P63/mmc PdTe(0001) on P4/nmm Ba2OTe(001)
functional: r²SCAN+rVV10
remark: this method failed a lab check: work of separation
ideal work of separation (W<sub>sep</sub>): 0.493 J/m^2

Bi<sub>2</sub>O<sub>2</sub>S(110) (Pnnm)/Ge(100) (Fd-3m), fit 3
functional: r²SCAN+rVV10
ideal work of separation (W<sub>sep</sub>): 0.788 J/m^2
shortest interatomic distance across the interface: 1.95 Å
interface dipole Δ: -1.50 eV

Fe(110) (Im-3m)/CdS(110) (F-43m)
functional: r²SCAN+rVV10
remark: this method failed a lab check: work of separation
ideal work of separation (W<sub>sep</sub>): 2.02 J/m^2

Al(100) (Fm-3m)/Ta<sub>2</sub>O<sub>5</sub>(110) (C2/c), fit 3
functional: r²SCAN+rVV10
remark: this method failed a lab check: work of separation
ideal work of separation (W<sub>sep</sub>): 1.10 J/m^2

AlSb(110) (F-43m)/AlP(110) (F-43m)
functional: r²SCAN+rVV10
ideal work of separation (W<sub>sep</sub>): 0.874 J/m^2
shortest interatomic distance across the interface: 2.41 Å
interface dipole Δ: 0.0440 eV

ScGe(010) (Cmcm)/GdScO<sub>3</sub>(100) (Pnma), fit 3
functional: r²SCAN+rVV10
remark: this method failed a lab check: work of separation
ideal work of separation (W<sub>sep</sub>): 1.53 J/m^2

TaO<sub>2</sub>(110) (P4<sub>2</sub>/mnm)/CaSO<sub>4</sub>(010) (Cmcm)
functional: r²SCAN+rVV10
remark: this method failed a lab check: work of separation
ideal work of separation (W<sub>sep</sub>): 0.578 J/m^2

P-3m1 Ge2Sb2Te5(0001) on Pmmm KAuO2(001)
functional: r²SCAN+rVV10
ideal work of separation (W<sub>sep</sub>): 0.273 J/m^2
shortest interatomic distance across the interface: 3.61 Å
interface dipole Δ: 2.43 eV

TiAl<sub>3</sub>(001) (I4/mmm)/ZrAl<sub>3</sub>(001) (I4/mmm)
functional: r²SCAN+rVV10
ideal work of separation (W<sub>sep</sub>): 3.30 J/m^2
shortest interatomic distance across the interface: 2.59 Å
work function difference (TiAl<sub>3</sub> minus ZrAl<sub>3</sub>): 0.116 eV

YGa<sub>2</sub>(0001) (P6/mmm)/SrSb<sub>2</sub>O<sub>6</sub>(10-11) (P-31m)
functional: r²SCAN+rVV10
remark: this method failed a lab check: work of separation
ideal work of separation (W<sub>sep</sub>): 4.37 J/m^2

Sb<sub>2</sub>Te<sub>2</sub>Se(0001) (R-3m)/Bi<sub>2</sub>GeTe<sub>4</sub>(0001) (R-3m)
functional: r²SCAN+rVV10
ideal work of separation (W<sub>sep</sub>): 0.327 J/m^2
shortest interatomic distance across the interface: 3.90 Å
interface dipole Δ: 0.0222 eV

Pm-3n Nb3Ge(110) on Pca21 ZrO2(110), fit 2
functional: r²SCAN+rVV10
remark: this method failed a lab check: work of separation
ideal work of separation (W<sub>sep</sub>): 2.39 J/m^2

Ti<sub>8</sub>C<sub>5</sub>(0001) (R-3m)/BaCO<sub>3</sub>(100) (Pnma), fit 2
functional: r²SCAN+rVV10
remark: this method failed a lab check: work of separation
ideal work of separation (W<sub>sep</sub>): 2.38 J/m^2

Bi(01-12) (R-3m)/Ta<sub>2</sub>Ni(110) (I4/mcm)
functional: r²SCAN+rVV10
ideal work of separation (W<sub>sep</sub>): 2.84 J/m^2
shortest interatomic distance across the interface: 2.81 Å
work function difference (Bi minus Ta<sub>2</sub>Ni): -0.0585 eV

ZnCr<sub>2</sub>O<sub>4</sub>(111) (Fd-3m)/WSe<sub>2</sub>(0001) (P6<sub>3</sub>/mmc)
functional: r²SCAN+rVV10
ideal work of separation (W<sub>sep</sub>): 0.253 J/m^2
shortest interatomic distance across the interface: 2.80 Å
interface dipole Δ: 0.249 eV

Fm-3m Pt(111) on P63/mmc WSe2(0001)
functional: r²SCAN+rVV10
remark: this method failed a lab check: work of separation
ideal work of separation (W<sub>sep</sub>): 1.04 J/m^2

Na(110) (Im-3m)/Ti<sub>3</sub>SiC<sub>2</sub>(0001) (P6<sub>3</sub>/mmc)
functional: r²SCAN+rVV10
ideal work of separation (W<sub>sep</sub>): 1.48 J/m^2
shortest interatomic distance across the interface: 2.86 Å
work function difference (Na minus Ti<sub>3</sub>SiC<sub>2</sub>): -2.19 eV

P-4m2 InGaP2(112) [zincblende (110)] on I41/amd ScVO4(101)
functional: r²SCAN+rVV10
ideal work of separation (W<sub>sep</sub>): 0.536 J/m^2
shortest interatomic distance across the interface: 2.11 Å
interface dipole Δ: 1.23 eV

NiSb<sub>2</sub>(110) (Pnnm)/CaZrO<sub>3</sub>(010) (Pnma), fit 2
functional: r²SCAN+rVV10
remark: this method failed a lab check: work of separation
ideal work of separation (W<sub>sep</sub>): 1.02 J/m^2

Ru<sub>5</sub>Si<sub>3</sub>(010) (Pbam)/Sr<sub>4</sub>P<sub>2</sub>O(110) (I4/mmm)
functional: r²SCAN+rVV10
remark: this method failed a lab check: work of separation
ideal work of separation (W<sub>sep</sub>): 1.68 J/m^2

TiN(100) (Fm-3m)/Na<sub>3</sub>P(0001) (P6<sub>3</sub>/mmc)
functional: r²SCAN+rVV10
remark: this method failed a lab check: work of separation
ideal work of separation (W<sub>sep</sub>): 0.494 J/m^2

Ag(111) on MoC(10−10) (tungsten carbide structure)
functional: r²SCAN+rVV10
separation work: 2.34 J/m^2
work of adhesion W<sub>ad</sub> (at most 2γ_metal): 2.34 J/m^2
contact angle θ: 27.2 deg
interfacial spacing d: 2.03 Å

InSb(110) (F-43m)/LaInO<sub>3</sub>(100) (Pnma)
functional: r²SCAN+rVV10
ideal work of separation (W<sub>sep</sub>): 0.642 J/m^2
shortest interatomic distance across the interface: 2.13 Å
interface dipole Δ: 0.579 eV

Fm-3m Au(110) on Fm-3m Rb2TeCl6(110)
functional: r²SCAN+rVV10
remark: this method failed a lab check: work of separation
ideal work of separation (W<sub>sep</sub>): 0.292 J/m^2

P4/nmm LaOBr(001) on I4/mmm Ba2ZrO4(001)
functional: r²SCAN+rVV10
ideal work of separation (W<sub>sep</sub>): 0.335 J/m^2
shortest interatomic distance across the interface: 3.38 Å
interface dipole Δ: 0.246 eV

P63/mmc Hf(10-11) on I4mm Pb2ZrTiO6(100) [perovskite (110)]
functional: r²SCAN+rVV10
remark: this method failed a lab check: work of separation
ideal work of separation (W<sub>sep</sub>): 3.59 J/m^2

Fd-3m Lu2Sn2O7(110) on I4/mmm CsAuCl3(112)
functional: r²SCAN+rVV10
ideal work of separation (W<sub>sep</sub>): 0.342 J/m^2
shortest interatomic distance across the interface: 2.49 Å
interface dipole Δ: -0.0833 eV

TaRu(110) (P4/mmm)/Si<sub>2</sub>N<sub>2</sub>O(010) (Cmc2<sub>1</sub>)
functional: r²SCAN+rVV10
remark: this method failed a lab check: work of separation
ideal work of separation (W<sub>sep</sub>): 2.84 J/m^2

Ni<sub>2</sub>In<sub>3</sub>(0001) (P-3m1)/Sr<sub>3</sub>SnO(100) (Pm-3m), fit 2
functional: r²SCAN+rVV10
ideal work of separation (W<sub>sep</sub>): 1.58 J/m^2
shortest interatomic distance across the interface: 2.75 Å
work function difference (Ni<sub>2</sub>In<sub>3</sub> minus Sr<sub>3</sub>SnO): 1.31 eV

Ge<sub>3</sub>N<sub>4</sub>(10-10) (P31c)/InGaO<sub>3</sub>(0001) (P6<sub>3</sub>/mmc)
functional: r²SCAN+rVV10
ideal work of separation (W<sub>sep</sub>): 1.44 J/m^2
shortest interatomic distance across the interface: 1.71 Å
interface dipole Δ: -0.324 eV

P21/c CaTiSiO5(100) on P-3m1 CaCd2Sb2(01-11), fit 2
functional: r²SCAN+rVV10
ideal work of separation (W<sub>sep</sub>): 0.612 J/m^2
shortest interatomic distance across the interface: 2.23 Å
interface dipole Δ: -0.702 eV

AlWO<sub>4</sub>(20-1) (C2/m)/AlInAs<sub>2</sub>(100) (P-4m2) [zincblende (110)]
functional: r²SCAN+rVV10
ideal work of separation (W<sub>sep</sub>): 0.704 J/m^2
shortest interatomic distance across the interface: 1.81 Å
interface dipole Δ: 0.698 eV